Calculated properties

rhombohedral InAuO2 (R-3m) by r2SCAN+rVV10 -> bulk modulus 146 GPa
cubic W2NbTa (Fm-3m), (111) facet by DFT (r2SCAN) -> surface energy 3.33 J/m2
BeNiP2O7 (C2) by r2SCAN+U -> largest atomic moment 1.71 μB, magnetisation 0.00 T, lead of parallel spins over the best other order -1 meV per magnetic atom
CaU2O2Cl10 (P-1) by r2SCAN+rVV10 -> density 3.80 g/cm³, energy above competing phases 49 meV/atom, cohesive energy 4.43 eV/atom